Computed values

| crystal | space group | case | method | remark | result |
|---|---|---|---|---|---|
| tungsten vacancy near the interface of amorphous HfO2 on monolayer WSe2 | - | 3.2 Å into the monolayer WSe2 from interface 1, at a site bonded to 6 Se | HSE06+D3(BJ) | one site in one model; the carrier is trapped on other atoms nearby; the defect moves or rebonds away from this site; this method missed its lab check; includes rebonding | ΔQ between the relaxed geometries of charge states +1 and -1 18.5 amu^½ Å |
| Ru | P63/mmc | O-P pair (interstitial O and P on Ru's site), 96-site supercell, 2.98 Å apart, sharing 3 host neighbours, O beside 4 Ru | DFT (r2SCAN) | not checked against measurements | pair binding energy (positive when binding is favorable) -0.137 eV |
| boron in-diffusion at Mo(111) | - | 1.9 B atoms/nm², from its most stable site up to 2.15 Å deep to that 2.15 to 4.3 Å deep | BEEF-vdW + harmonic transition-state theory on rescaled rev-vdW-DF2 geometries and vibrations | not checked against measurements; a host atom moved far off its site | base-10 logarithm of the rate constant in s⁻¹ at 200 °C -9.1; base-10 logarithm of the rate constant in s⁻¹ at 300 °C -5.3; base-10 logarithm of the rate constant in s⁻¹ at 400 °C -2.7 |
| PbZrO3 | Pbam | Mn on Zr's site, in the growth that favours it most, with chemical potentials relative to the elements of -4.33 eV for Mn and -9.04 eV for Zr | r2SCAN with HSE06 band edges | not checked against measurements | formation energy (EF = Eg/2) 0.68 eV |
| amorphous multicomponent oxide with In, Ga and Zn cations in a mole ratio of 3:2:1 | - | In atom (bonded to 4 O; 3.88 Å from the defect) at interstitial H (charge -1; as H on metal; nearest metals Ga at 1.5 Å, In at 2.3 Å, Ga at 3.4 Å, Ga at 3.7 Å and Zn at 3.8 Å) | DFT (r2SCAN) | such values missed their lab check, which had only other elements; a learned potential made the glass; usually not the lowest form at this charge; includes a lasting rearrangement of the glass | quadrupole coupling constant C_Q of ¹¹⁵In -137 MHz; EFG tensor asymmetry 0.33 |
| the reaction SiH2I2* → SiHI2* + H* on Si-terminated TaSi2(10-12) precovered with 7.9 Br per nm² | - | 1.53 nm² cell | r2SCAN+rVV10//rev-vdW-DF2 | the same calculation in rev-vdW-DF2 missed its lab check on clean surfaces' barriers; the layer has a lower arrangement that the search missed; the surface itself rearranges; the layer rearranges into a higher form than its reference, and a lower one may exist; may include a further rebuilding of the surface; the barrier may be far too high, as the top wasn't joined to the reactant; no saddle, as the path falls straight to the products | top of the proposed energy profile, with the gas-phase reactant as the zero of energy 1.89 eV |
| gas-phase insertion Co(tmeda)Cl2 + SiF2 → Co(SiClF2)(tmeda)Cl | - | tmeda: tetramethylethylenediamine | ωB97X-D3(BJ) | - | Hirshfeld charge on Co in the product 0.19 e; Hirshfeld charge on Si in the product 0.28 e |
| Ga vacancy near the interface of coherently strained Al0.5Ga0.5N on GaN(0001) | - | 3.6 Å into the GaN from interface 1, the Ga face, (0001), of GaN against Al0.5Ga0.5N, at a site bonded to 4 N | hybrid DFT (HSE06) | one site in one model; this method missed its lab check | isotropic hyperfine coupling constant A_iso of the 14N nucleus with the most spin density, charge state -2 38.2 MHz |
| bilayer of α-In2Se3-type Al2Te3 (fourfold side down) in AbBcA AbBcA stacking | - | sites lettered from the bottom, anions in capitals | optB86b-vdW | not checked against measurements; rough, as the gap is nearly or fully closed; sensitive to the choice of valence shells | E − E(AbBcA BcCaB) 99.33 meV per unit cell; van der Waals gap (distance between facing atomic planes) 4.187 Å |
| amorphous multicomponent oxide with In, Ga and Zn cations in a mole ratio of 2:1:2 | - | In atom (bonded to 6 O; 3.22 Å from the defect) at interstitial H (charge +1; as a hydroxyl; nearest metals Zn at 2.5 Å, Zn at 2.6 Å, In at 2.8 Å, In at 2.8 Å and In at 3.2 Å) | DFT (r2SCAN) | not checked against measurements; a learned potential made the glass; includes a lasting rearrangement of the glass; without the cell's charged background, about 0.2 eV higher per unit of positive charge; with the core hole its sign may differ | initial-state In 1s core-level shift (CLS) from the mean In binding energy in the defect-free film -0.03 eV; initial-state In 1s core-level binding energy shift relative to the same atom in the defect-free structure -0.10 eV |
| α-quartz silica | P3_221 | (Zr_Si–F_i) defect complex, charge 0, spin 1/2, about C1 symmetry, nucleus: O with 2 Si at 1.61 Å, 2.42 Å from the atom with the most spin | r2SCAN on HSE06 geometries | - | ¹⁷O quadrupolar coupling constant CQ -4.07 MHz; ∫(ρ↑ − ρ↓) dV over the atom's Voronoi cell 0.057 electrons |
| hydroxylated monoclinic HfO2(001), with 7.6 bridging OH per nm² | - | C atom (in C9H17N2Zr; bonded to 3 H, N and Zr) of the adsorbed product of the step O-H* + ZrCp(NMe2)3 → O-Zr(C5H5)(NMe2)2* + HNMe2, coverage 0.95 per nm² | HSE06 ΔSCF on r2SCAN+rVV10 geometries | its lab check passed, but had no case like this; the product may have lower forms | EB(C 1s) (adsorbate-free surface E_vac = 0, calibrated to one experimental line) 291.10 eV |
| a-InGaO (In:Ga = 1:5) | - | O atom (bonded to 3 Ga; 3.01 Å from the defect) at interstitial H (charge +1; as a hydroxyl; nearest metals Ga at 2.2 Å, Ga at 2.5 Å, In at 2.6 Å, Ga at 2.8 Å and Ga at 3.0 Å) | HSE06 on r2SCAN geometries | such values missed their lab check; a learned potential made the glass | ¹⁷O quadrupole coupling constant (C_Q) 4.42 MHz |
| [Ti(C2O4)2(H2O)3] species in an aqueous medium | - | pentagonal bipyramidal, singlet, ligand bound by 4 carboxyl O; ligand, in any protonation state: oxalate | ωB97M-V/SMD//B3LYP-D4 with no outer waters | - | E_HOMO -10.418 eV; lowest unoccupied MO energy (orbital may be spatially diffuse) -1.203 eV; solvation free energy (continuum model) -273.7 kJ mol⁻¹; molecular dipole moment 20.59 D |
| gas-phase insertion reaction of SiF2 with VOCl3 giving VO(SiClF2)Cl2 | - | - | transition-state theory with Eckart tunneling on r2SCAN-D4//ωB97X-D3(BJ) | the same calculation in ωB97M-V missed its lab check on rates; may be far slower at low pressure | log10 of the high-pressure-limit rate constant (cm³ molecule⁻¹ s⁻¹) at 100 °C -14.5; log10 of the high-pressure-limit rate constant (cm³ molecule⁻¹ s⁻¹) at 200 °C -14.4; log10 of the high-pressure-limit rate constant (cm³ molecule⁻¹ s⁻¹) at 300 °C -14.3; log10 of the high-pressure-limit rate constant (cm³ molecule⁻¹ s⁻¹) at 400 °C -14.3 |
| amorphous In-Zn oxide (In:Zn = 5:1) | - | O atom (bonded to 3 In at 2.07 to 2.12 Å), defect-free, quenched sample 7 | HSE06 on r2SCAN geometries | such values missed their lab check; a learned potential made the glass | ¹⁷O quadrupole coupling constant (C_Q) 6.12 MHz |